Task: estimate the RPBE+D3 result for the (11-20) surface of LiGeSi [R3m] (5.8 Å film).
Answer: density of states N(E) averaged over approximately EF ± 0.2 eV 0.255 states/eV per atom